Calculations on near-interface V_O, monoclinic HfO2(001) on amorphous SiO2 (2.2 Å into the amorphous SiO2 from interface 1, total charge 0, reaction: among the atoms of Si-Si + NH3, a step that breaks Si-Si and N-H and forms Hf-O, Hf-N, Hf-O, Si-O and Si-H) with r2SCAN+rVV10 (remark: one path at one site in one model; a more direct path may be much lower; not checked against measurements) yield an energy of the transition state relative to the neutral site alone and NH3 in the gas of 0.08 eV.
With HISS, we obtain for V_O defect in the interface region of SiO2 on Si(001) (0.0 Å into the Si from interface 1, total charge 0, reaction: Si-Si + NH3 → Si-NH2 + H-Si) (remark: one path at one site in one model; the bonds that change differ from those named; may include a change elsewhere in the stack; more than one step, with one saddle converged; not checked against measurements) an energy of the transition state relative to the neutral site alone and NH3 in the gas of 1.91 eV.